Simulation summary

- Se (selenium) (space group Pbam): LDA (remark: doubtful: it includes the strain energy of another functional's geometry) energy relative to the P3221 structure 74.26 meV/atom
- argutite (germanium dioxide): MACE-MPA-0 (machine-learned potential) energy relative to the P3221 structure 6.74 meV/atom
- beta-quartz silica: r2SCAN energy relative to the P3221 structure 13.07 meV/atom